First-principles data

BiPbK(100) surface (Imm2, orthorhombic); RPBE (remark: perhaps lowered by a distortion); surface energy: 0.1 J/m2
Rh13Pt3 (Amm2); r2SCAN; formation energy: 0.0 eV/atom
WYN3 (C2/c, monoclinic), neutral v_N; r2SCAN; change of the net moment by a vacancy: 1 μB
Sc5Bi4Te (I4/m); r2SCAN+rVV10 (remark: 100% if the elements aren't told apart); share of the equilibrium shape on its main form of face: 67 %
Ag2Ga2Se3S (C2); r2SCAN; volume: 24 Å³/atom
Ti2CaSrO6 (Amm2, orthorhombic); HSE06; computed least direct gap: 4.27 eV; density: 4.51 g/cm³
Fe3B2 (P4/mbm); r2SCAN; largest atomic moment: 2.68 μB; magnetisation: 1.90 T; size of the spin polarisation at Fermi level: 32 %; lead of parallel spins over the best other order: 126 meV per magnetic atom
VMn2Ge (F-43m, cubic); r2SCAN; computed band gap: 0.0 eV
NbLi7O6 (R3, rhombohedral); r2SCAN; magnetic moment: 0.0 μB/atom
ordered NiGe0.25Si0.75 (P2_1/m, monoclinic); r2SCAN (remark: 21% if the elements aren't told apart); share of the equilibrium shape on its main form of face: 15 %
WHf7N8 (Fm-3m, cubic); r2SCAN+rVV10; magnetic moment: 0.0 μB/atom
Cu3SbTe4(102) surface (I-42m, tetragonal); r2SCAN+rVV10; work function: 5.1 eV